Crystal & Space group & Method & Result \\
\hline
LiAgCl$_2$ & #122 & DFT (PBEsol) & average volume per atom 22.5 Å3/atom \\
In7NP6 & R3m & DFT (PBEsol) & average volume per atom 23.9 Å3/atom \\
Zr$_2$GeC & #160 & r²SCAN-L & electronic density of states near the Fermi level (within about 0.2 eV) 0.463 states/eV per atom; average electron speed at the Fermi level 4.989 10⁵ m/s \\
Zr$_2$AlN & #166 & DFT (PBEsol) & ΔH$_f$ -1.17 eV/atom \\